{"formula": "Fe2Co3", "case": "slab model of the (0001) surface, ~10 Å thick ({111} of the parent cubic lattice), outermost Fe replaced by Ru", "xc": "HSE", "electronic density of states near the Fermi level (within about 0.2 eV) [states/eV per atom]": 0.391, "degree of spin polarisation around E_F [%]": 1.70, "maximum spin magnetic moment on a single atom [Bohr magnetons]": 2.163}
{"formula": "Ag4CuIn", "sg": "P4/mmm", "xc": "r²SCAN", "electronic density of states near the Fermi level (within about 0.2 eV) [states/eV per atom]": 0.274}
{"formula": "TaPt", "case": "(110) film, about 9 Å thick ({11-22} on the underlying hexagonal axes), with Pd for the outermost Pt", "xc": "r²SCAN", "electronic density of states near the Fermi level (within about 0.2 eV) [states/eV per atom]": 0.728}
{"formula": "TaNb2WC4(11-20)", "sg": "R3m", "case": "7.8-Å-thick slab", "xc": "HSEsol", "electronic density of states near the Fermi level (within about 0.2 eV) [states/eV per atom]": 0.284}